| Crystal | Symmetry | System | Theory | Remark | Result | lab value |
|---|---|---|---|---|---|---|
| h-MgO | P63/mmc | (0001) surface, 6.3 Å film | GGA-PBE | - | calculated minimum direct band gap 3.562 eV | bulk MgO (Fm-3m): band gap 7.8 eV (direct) |
| Hf2CSn MAX phase | P63/mmc | neutral C vacancy, 32-atom cell | GGA-PBE | doubtful | near-Fermi-level density of states (DOS, window half-width ≈ 0.4 eV) 0.391 states/eV per atom | - |
| Ge1 Sb2 Te4 | - | freestanding sheet | WC | - | calculated largest gap near EF 0.267 eV; calculated energy gap between occupied and unoccupied states 0.267 eV | - |
| CaAgNiP2 | I-4m2 | - | GGA-PBE | - | calculated Eg 0.00 eV | - |